| crystal | space group | case | method | RPBE ΔE_ads(*F) [eV] |
|---|---|---|---|---|
| Ta3Al2N | P4_132 | (2 2 1) face, slab: large | RPBE | -2.47 |
| TiVN | P4/nmm | (0 0 1) face, slab: large | RPBE | -0.988 |
| Ti7MoN8 | Fm-3m | (1 0 0) face, slab: large | RPBE | -1.341 |
| Zr3NbC4 | R-3m | (01-18) surface, slab: large | RPBE | -0.898 |
| PtCu3 | Pm-3m | (1 1 1) face, slab: large | RPBE | 0.045 |
| Cu7Ge3 | C2/m | (11-2) surface, slab: large | RPBE | -0.21 |